{"formula": "gaseous GaMeI", "case": "name: iodo(methyl)gallium", "xc": "B2GP-PLYP-D3(BJ)//ωB97X-D3(BJ)", "remark": "not checked against measurements", "vertical ionization potential [eV]": 7.62, "adiabatic ionisation potential (AIP) [eV]": 6.64, "electron affinity E(optimized neutral) − E(optimized anion) [eV]": 2.03}
{"formula": "gaseous SbH3", "case": "name: antimony trihydride", "xc": "CCSD(T)//ωB97X-D3(BJ)", "remark": "not checked against measurements", "vertical ionization potential [eV]": 9.78, "adiabatic ionisation potential (AIP) [eV]": 9.22}
{"formula": "gaseous B(SiH3)2", "case": "name: bis(silyl)boron", "xc": "ωB97M-V//ωB97X-D3(BJ)", "remark": "not checked against measurements", "vertical ionization potential [eV]": 7.49, "adiabatic ionisation potential (AIP) [eV]": 7.19, "VEA [eV]": 1.25, "electron affinity E(optimized neutral) − E(optimized anion) [eV]": 1.63, "anion vertical detachment energy [eV]": 1.89}
{"formula": "gaseous GeH2(CF3)", "case": "name: dihydrido(trifluoromethyl)germanium", "xc": "ωB97M-V//ωB97X-D3(BJ)", "remark": "not checked against measurements", "vertical ionization potential [eV]": 9.30, "adiabatic ionisation potential (AIP) [eV]": 8.35, "VEA [eV]": 1.69, "electron affinity E(optimized neutral) − E(optimized anion) [eV]": 2.46, "anion vertical detachment energy [eV]": 3.07}
{"formula": "gaseous HfCp(NH2)2", "case": "name: diamido(cyclopentadienyl)hafnium", "xc": "r2SCAN-D4//ωB97X-D3(BJ)", "remark": "not checked against measurements", "vertical ionization potential [eV]": 5.90, "adiabatic ionisation potential (AIP) [eV]": 5.59}
{"formula": "gaseous BH2(AsH3)", "case": "name: (arsine)dihydridoboron", "xc": "r2SCAN-D4//ωB97X-D3(BJ)", "remark": "not checked against measurements; the neutral has a lower form", "vertical ionization potential [eV]": 6.96, "adiabatic ionisation potential (AIP) [eV]": 6.80, "EA_ad (rearranged anion structure) [eV]": 3.29}
{"formula": "gaseous HCOOMe", "case": "name: methyl formate", "xc": "CCSD(T)//ωB97X-D3(BJ)", "vertical ionization potential [eV]": 11.15, "adiabatic ionisation potential (AIP) [eV]": 10.78}
{"formula": "gaseous Se(NH2)2", "case": "name: diamidoselenium", "xc": "r2SCAN-D4//ωB97X-D3(BJ)", "remark": "not checked against measurements", "vertical ionization potential [eV]": 8.75, "adiabatic ionisation potential (AIP) [eV]": 7.85}
{"formula": "gaseous BH(CO)", "case": "name: carbonylhydridoboron", "xc": "PBE0-D3(BJ)//ωB97X-D3(BJ)", "remark": "not checked against measurements", "vertical ionization potential [eV]": 9.65, "adiabatic ionisation potential (AIP) [eV]": 9.40, "VEA [eV]": 0.95, "electron affinity E(optimized neutral) − E(optimized anion) [eV]": 1.05, "anion vertical detachment energy [eV]": 1.14}
{"formula": "gaseous HfCp(OH)", "case": "name: (cyclopentadienyl)(hydroxo)hafnium", "xc": "ωB97M-V//ωB97X-D3(BJ)", "remark": "not checked against measurements; spin-contaminated", "vertical ionization potential [eV]": 6.39, "adiabatic ionisation potential (AIP) [eV]": 6.10, "VEA [eV]": 0.17, "electron affinity E(optimized neutral) − E(optimized anion) [eV]": 0.19, "anion vertical detachment energy [eV]": 0.20}
{"formula": "gaseous OEt", "case": "name: ethoxyl radical", "xc": "r2SCAN-D4//ωB97X-D3(BJ)", "remark": "not checked against measurements; a structure keeps a stray imaginary mode", "vertical ionization potential [eV]": 10.09, "adiabatic IE with rearrangement upon ionization [eV]": 6.44, "VEA [eV]": 1.32}
{"formula": "gaseous CoF3", "case": "name: cobalt trifluoride", "xc": "ωB97M-V//ωB97X-D3(BJ)", "remark": "not checked against measurements", "vertical ionization potential [eV]": 13.43, "VEA [eV]": 3.34, "electron affinity E(optimized neutral) − E(optimized anion) [eV]": 3.86, "anion vertical detachment energy [eV]": 4.47}
{"formula": "gaseous Al(iBu)Cl2", "case": "name: dichloro(isobutyl)aluminium", "xc": "PBE0-D3(BJ)//ωB97X-D3(BJ)", "vertical ionization potential [eV]": 9.97, "adiabatic ionisation potential (AIP) [eV]": 9.07}
{"formula": "gaseous PH2(NEt2)", "case": "name: (diethylamino)phosphine", "xc": "ωB97M-V//ωB97X-D3(BJ)", "remark": "not checked against measurements", "vertical ionization potential [eV]": 8.46, "adiabatic ionisation potential (AIP) [eV]": 7.63}
{"formula": "gaseous LuI", "case": "name: lutetium monoiodide", "xc": "B2GP-PLYP-D3(BJ)//ωB97X-D3(BJ)", "remark": "not checked against measurements", "vertical ionization potential [eV]": 6.86, "adiabatic ionisation potential (AIP) [eV]": 6.89}
{"formula": "gaseous InMe(NMe2)2", "case": "name: bis(dimethylamido)(methyl)indium", "xc": "ωB97M-V//ωB97X-D3(BJ)", "remark": "not checked against measurements", "vertical ionization potential [eV]": 7.45, "adiabatic ionisation potential (AIP) [eV]": 6.96, "electron affinity E(optimized neutral) − E(optimized anion) [eV]": 0.53, "anion vertical detachment energy [eV]": 1.34}